When ordered Ta1.5Nb0.5WCu (Pmm2) is calculated with DFT-PBEsol, the formation energy is 0.0 eV per atom. We ran WC on MgPtGa (P-62m) (remark: doubtful: it includes the strain energy of another functional's geometry) and found that its formation energy is -0.7 eV per atom. When Y3Rh2Pt (P4/mmm) is calculated with DFT-PBEsol, the formation energy is -0.9 eV per atom. When Nb3Ru6Ti2Al (Immm) is calculated with rev-vdW-DF2 (remark: doubtful: it includes the strain energy of another functional's geometry), the formation energy is -0.5 eV per atom. When W2TiMoS8 (P3m1) is calculated with DFT-r2SCAN (remark: doubtful: it includes the strain energy of another functional's geometry), the formation energy is -1.0 eV per atom. We ran DFT-PBEsol on In3AsS3 (Cm) and found that its formation energy is -0.4 eV per atom. When CSe2 (P63/mmc) is calculated with rev-vdW-DF2, the formation energy is 1.5 eV per atom. We ran SevenNet-0 (machine-learned potential) on Co3IrGe4 (C2/m) and found that its formation energy is -0.3 eV per atom. When PtZn3 (I4/mmm) is calculated with DFT-PBEsol, the formation energy is -0.4 eV per atom. When CoPt2Cu (P4/mmm) is calculated with DFT-r2SCAN, the formation energy is -0.2 eV per atom. We ran rev-vdW-DF2 on Sn2As2Te5 (P-3m1) and found that its formation energy is -0.1 eV per atom. When FeIr4Cd3 (P4/mmm) is calculated with DFT-PBEsol, the formation energy is 0.3 eV per atom. When CaBiAsO6 (P312) is calculated with DFT-PBEsol, the formation energy is -1.6 eV per atom. We ran r2SCAN+SOC on Rb3K2LiSb2 (R-3m) and found that its formation energy is -0.6 eV per atom. We ran MACE-MPA-0 (machine-learned potential) on Hf4C3Se (Cmmm) and found that its formation energy is -1.0 eV per atom. We ran optPBE-vdW on NpGa3 (Pm-3m) and found that its formation energy is -0.3 eV per atom.